First-principles data

compound; symmetry; system; method; result
Ba2La2MgTiO8; No. 65; -; DFT-HSE06; volume 14 A^3/atom
YBi(PO4)2; No. 119; -; DFT-r2SCAN; net magnetization 0.0 Bohr magnetons per atom
ZrNi2Al5(114); No. 139; treated as non-magnetic; DFT-r2SCAN; γ_surf 1.8 J m⁻²
L12 Ni3In; -; compare: mixture; RPBE against the same mixture relaxed again; RPBE reaction energy for formation from the competing phases 56 meV/atom